Computed values

[a collision-limit estimate on CCSD(T)//PBE0-D3(BJ)] the gas-phase reaction SnH2Cl2 → SnH2Cl + Cl (remark: not checked against measurements): log10(k∞,max/s⁻¹) at 200 °C = -24.5, log10(k∞,max/s⁻¹) at 300 °C = -17.3, log10(k∞,max/s⁻¹) at 400 °C = -12.2
[a collision-limit estimate on PBE0-D3(BJ)] the gas-phase reaction AsCl2(hmds) → AsCl2 + hmds, hmds: bis(trimethylsilyl)amido (remark: not checked against measurements): log10(k∞,max/s⁻¹) at 200 °C = -12.4, log10(k∞,max/s⁻¹) at 300 °C = -6.6, log10(k∞,max/s⁻¹) at 400 °C = -2.5
[a collision-limit estimate on ωB97M(2)//PBE0-D3(BJ)] the gas-phase reaction ZnCl2(C2H4) → ZnCl2 + C2H4 (remark: not checked against measurements; a ligand is only loosely held; at the collision or kT/h limit): log10(k∞,max/s⁻¹) at 300 °C = 13.1, log10(k∞,max/s⁻¹) at 400 °C = 13.1
[a collision-limit estimate on r²SCAN-D4//PBE0-D3(BJ)] gas-phase reaction [In(vinyl)Cl2]2 → 2 In(vinyl)Cl2 (remark: not checked against measurements): log10(k∞,max/s⁻¹) at 200 °C = 4.9, log10(k∞,max/s⁻¹) at 300 °C = 7.4, log10(k∞,max/s⁻¹) at 400 °C = 9.1
[a collision-limit estimate on ωB97M(2)//PBE0-D3(BJ)] gas-phase reaction MoCl5(NMe3) → MoCl5 + NMe3 (remark: not checked against measurements): log10(k∞,max/s⁻¹) at 200 °C = 7.9, log10(k∞,max/s⁻¹) at 300 °C = 9.7, log10(k∞,max/s⁻¹) at 400 °C = 11.0
[a collision-limit estimate on r²SCAN-D4//PBE0-D3(BJ)] the gas-phase reaction GeEtCl3 → GeEtCl2 + Cl (remark: not checked against measurements): log10(k∞,max/s⁻¹) at 200 °C = -25.1, log10(k∞,max/s⁻¹) at 300 °C = -17.7, log10(k∞,max/s⁻¹) at 400 °C = -12.5
[a collision-limit estimate on PBE0-D3(BJ)] gas-phase reaction Nb(NEtMe)5 → Nb(NEtMe)4 + NEtMe (remark: not checked against measurements): log10(k∞,max/s⁻¹) at 200 °C = 1.2, log10(k∞,max/s⁻¹) at 300 °C = 4.8, log10(k∞,max/s⁻¹) at 400 °C = 7.3
[a collision-limit estimate on CCSD(T)//PBE0-D3(BJ)] gas-phase reaction WF3(OH)3 → WF3(OH)2 + OH (remark: not checked against measurements): log10(k∞,max/s⁻¹) at 200 °C = -21.2, log10(k∞,max/s⁻¹) at 300 °C = -14.3, log10(k∞,max/s⁻¹) at 400 °C = -9.4
[a collision-limit estimate on r²SCAN-D4//PBE0-D3(BJ)] gas-phase reaction Sb(OH)3 → Sb(OH)2 + OH (remark: not checked against measurements): log10(k∞,max/s⁻¹) at 200 °C = -22.8, log10(k∞,max/s⁻¹) at 300 °C = -15.7, log10(k∞,max/s⁻¹) at 400 °C = -10.7
[a collision-limit estimate on r²SCAN-D4//PBE0-D3(BJ)] gas-phase reaction Ru(C6H6)(dmbd) → Ru(C6H6) + dmbd, dmbd: 2,3-dimethylbutadiene (remark: not checked against measurements): log10(k∞,max/s⁻¹) at 200 °C = -19.9, log10(k∞,max/s⁻¹) at 300 °C = -12.9, log10(k∞,max/s⁻¹) at 400 °C = -8.1
[a collision-limit estimate on PBE0-D3(BJ)] gas-phase reaction SiF3(OCH2CF3) → SiF3 + OCH2CF3 (remark: not checked against measurements): log10(k∞,max/s⁻¹) at 200 °C = -34.7, log10(k∞,max/s⁻¹) at 300 °C = -25.1, log10(k∞,max/s⁻¹) at 400 °C = -18.4
[a collision-limit estimate on ωB97M-V//PBE0-D3(BJ)] gas-phase reaction GeMe3(OiPr) → GeMe2(OiPr) + Me (remark: not checked against measurements): log10(k∞,max/s⁻¹) at 200 °C = -18.2, log10(k∞,max/s⁻¹) at 300 °C = -11.8, log10(k∞,max/s⁻¹) at 400 °C = -7.3
[a collision-limit estimate on ωB97M-V//PBE0-D3(BJ)] gas-phase reaction TiBr(NMe2)3 → TiBr(NMe2)2 + NMe2 (remark: not checked against measurements; unsure, as CCSD(T) disagrees): log10(k∞,max/s⁻¹) at 200 °C = -13.9, log10(k∞,max/s⁻¹) at 300 °C = -7.9, log10(k∞,max/s⁻¹) at 400 °C = -3.7
[a collision-limit estimate on ωB97M(2)//PBE0-D3(BJ)] gas-phase reaction Hf(NMe2)3(acac) → Hf(NMe2)2(acac) + NMe2, acac: acetylacetonato (remark: not checked against measurements): log10(k∞,max/s⁻¹) at 200 °C = -15.7, log10(k∞,max/s⁻¹) at 300 °C = -9.5, log10(k∞,max/s⁻¹) at 400 °C = -5.1
[a collision-limit estimate on PBE0-D3(BJ)] the gas-phase reaction LaCp2(NHMe) → LaCp2 + NHMe (remark: not checked against measurements): log10(k∞,max/s⁻¹) at 200 °C = -20.1, log10(k∞,max/s⁻¹) at 300 °C = -13.4, log10(k∞,max/s⁻¹) at 400 °C = -8.8
[a collision-limit estimate on ωB97M(2)//PBE0-D3(BJ)] gas-phase reaction Bi(tBu)3 → Bi(tBu)2 + tBu (remark: not checked against measurements): log10(k∞,max/s⁻¹) at 200 °C = 1.7, log10(k∞,max/s⁻¹) at 300 °C = 5.0, log10(k∞,max/s⁻¹) at 400 °C = 7.4